DFT (r2SCAN) gives Mg6In2N in Fm-3m an incompressibility of 56 GPa.
PET-OMAD-S (machine-learned potential) gives Rb3AuBr2 in Immm, #71 an incompressibility of 13 GPa.
DFT (PBEsol) gives LuYTa2O8 in P2 an incompressibility of 154 GPa.
MACE-MPA-0 (machine-learned potential) gives Hf2ZrNbN4 in P3m1, #156 an incompressibility of 288 GPa.
DFT (PBEsol) predicts that Mg5ZnSe2Te4 in P3m1, #156 has an incompressibility of 41 GPa.
SevenNet-0 (machine-learned potential) predicts that RbLi2Bi in Pmmn, #59 has an incompressibility of 16 GPa.
rVV10 predicts that Pb2SnBr6 in R-3m, #166 has an incompressibility of 19 GPa.
PET-OMat-S (machine-learned potential) gives BeHg3TeS3 in R3m, #160 an incompressibility of 43 GPa.
PET-MAD-S 1.6 (machine-learned potential) gives Pb3Sn2S3Se2 in R3m, #160 an incompressibility of 52 GPa.
DFT (PBEsol) gives In4AlP3Sb2 in Imm2 an incompressibility of 58 GPa.
DFT (PBEsol) predicts that ordered In0.2Ga0.2Al0.6Sb in Imm2, #44 has an incompressibility of 51 GPa.
DFT (PBEsol) predicts that KYIn2Cl6 in R3, #146 has an incompressibility of 14 GPa.